* Ca2Sn2SeS3 (I4/mmm): WC CaSnS2–CaSnSe2 mixing energy (P4/mmm endmembers as reference) 4.079 meV atom⁻¹
* Sn2Ca2Se3S (I4/mmm): MS2 (remark: doubtful: it includes the strain energy of another functional's geometry) CaSnS2–CaSnSe2 mixing energy (P4/mmm endmembers as reference) 2.146 meV atom⁻¹